{"formula": "AlN", "sg": "P63mc", "case": "ordered Sc-for-Al substitution (1 per 4 Al sites), hexagonal wurtzite, P3m1-symmetric Al3ScN4 cell with no net charge, containing pure Sc (0001) atomic layers, stretched along [0001], free of lateral and shear stress", "xc": "DFT (r2SCAN)", "volume change (at 15% tensile strain) [%]": 10.5, "volume change (at 16.5% tensile strain) [%]": 12.0, "volume change (at 17.5% tensile strain) [%]": 12.9, "volume change (at 18.8% tensile strain) [%]": 14.3, "volume change (at 20% tensile strain) [%]": 16.1}
{"formula": "Si", "sg": "Fd-3m", "case": "ordered Al-for-Si substitution (1 per 16 Si sites), Si15Al (F-43m), uncharged cell, pure shear stress on (111) along [11-2], other stresses zero", "xc": "DFT (r2SCAN)", "volume change (at 42% shear strain) [%]": -6.8}